Computed values

- S4 V1 W1 [P-6m2, #187], neutral Cu interstitial, 24-atom cell: PBE+D3(BJ) maximum host-atom displacement 0.212 Å
- L12 Fe$_{3}$Pt, neutral O interstitial, 32-atom cell: PBEsol maximum host-atom displacement 0.181 Å
- Hg1 Mg1 Se1 Te1 [R3m, #160], neutral H interstitial, 28-atom cell: r2SCAN maximum host-atom displacement 0.565 Å
- luzonite AlGa3As4 [P-43m], neutral H interstitial, 64-atom cell: r2SCAN maximum host-atom displacement 0.455 Å
- Ge2 Pb1 Si1 [R3m, #160], neutral H interstitial, 28-atom cell: PBE maximum host-atom displacement 0.476 Å
- As1 Mo1 P1 [Cm, #8], neutral Mo interstitial, 36-atom cell: PBEsol maximum host-atom displacement 0.331 Å
- gallium(III) phosphide (GaP), neutral O interstitial, 32-atom cell: PBEsol maximum host-atom displacement 0.467 Å
- ordered In$_{0.75}$Ga$_{0.25}$Se [P3m1, #156], neutral Cu interstitial, 32-atom cell: PBE+D3(BJ) maximum host-atom displacement 0.333 Å
- Mg4 O8 Si1 Sn1 [F-43m, #216], neutral O interstitial, 28-atom cell: PBE maximum host-atom displacement 0.716 Å
- zinc-blende scandium mononitride [F-43m, #216], neutral Li interstitial, 32-atom cell: PBE maximum host-atom displacement 0.112 Å
- Nb1 S4 Sn1 [P3m1, #156], neutral Sn interstitial, 24-atom cell: r²SCAN+D3(BJ) maximum host-atom displacement 0.473 Å
- ordered Ge$_{0.875}$Si$_{0.125}$ [Amm2, #38], neutral H interstitial, 32-atom cell: PBEsol maximum host-atom displacement 0.450 Å